Calculated properties

At the r2SCAN+rVV10 level, Cs₃Ga₂As₃ in No. 11 shows a NN Ga–As separation of 2.46 angstrom and a NN Cs–As separation of 3.49 angstrom.

According to r2SCAN+rVV10, KPbLaBr₆ in No. 163 has a mean Bader basin volume V_Bader of K of 22.4 Å^3, a mean Bader basin volume V_Bader of Pb of 25.3 Å^3, a mean Bader basin volume V_Bader of La of 21.8 Å^3 and a mean Bader basin volume V_Bader of Br of 44.3 Å^3.

At the r2SCAN+U level, Ba₂NiRuO₆ in No. 194 shows a 2p-projected electron count per O site in the occupied bands of 5.1 and a DOS-weighted average of E − E_F over occupied O 2p states of -2.66 eV.

At the DFT (r2SCAN) level, RbGeF₅ in No. 123 shows a conduction-band effective mass of 0.68 m₀.